First-principles data

Q: What does HISS give for Sc3AlO [Pmmm]?
A: The theoretical band gap is 0.0 eV.

Q: What does mBJ give for Rb2ZnO2 [I4/mmm]?
A: The hole effective mass mh* harmonically averaged over directions is 2.886 m0.